First-principles data

Task: estimate the GGA-PBEsol result for Nb3In in Pm-3n (r2SCAN structure) (remark: the lattice has imaginary phonons at 295 K in one or more functionals).
Answer: ⟨vF⟩ 2.81 ×10⁵ m/s

Task: estimate the r2SCAN meta-GGA result for InNi2Sc2 in P4/mbm, #127 (r2SCAN structure).
Answer: ⟨vF⟩ 4.35 ×10⁵ m/s

Q: What does r2SCAN meta-GGA give for BaAu5 in P6/mmm (r2SCAN structure)?
A: The ⟨vF⟩ is 8.53 ×10⁵ m/s.

Q: What does LAK give for LiPt2 in Fd-3m (r2SCAN structure)?
A: The ⟨vF⟩ is 8.57 ×10⁵ m/s.

Task: estimate the LAK result for GeSb3Zr5 in P6_3/mcm, #193 (r2SCAN structure).
Answer: ⟨vF⟩ 4.04 ×10⁵ m/s

Q: What does r2SCAN meta-GGA give for ThCr2Si2-type Pd2Sb2Sr (r2SCAN structure)?
A: The ⟨vF⟩ is 8.36 ×10⁵ m/s.

Q: What does r2SCAN+SOC give for YB6 in Pm-3m (r2SCAN structure)?
A: The ⟨vF⟩ is 10.8 ×10⁵ m/s.

Task: estimate the r2SCAN meta-GGA result for cubic nickel diarsenide (r2SCAN structure).
Answer: ⟨vF⟩ 4.04 ×10⁵ m/s

Q: What does r2SCAN meta-GGA give for NbPRu in Pnma, #62 (r2SCAN structure, axes b < a < c)?
A: The ⟨vF⟩ is 3.21 ×10⁵ m/s.

Task: estimate the LAK result for BrMo3S3 in R-3, #148 (r2SCAN structure).
Answer: ⟨vF⟩ 1.68 ×10⁵ m/s

Q: What does r2SCAN+SOC give for NbS2Sn in P6_3/mmc, #194 (r2SCAN structure)?
A: The ⟨vF⟩ is 9.01 ×10⁵ m/s.

Q: What does HSE06 hybrid DFT give for BaHg in Pm-3m (r2SCAN structure)?
A: The ⟨vF⟩ is 8.11 ×10⁵ m/s.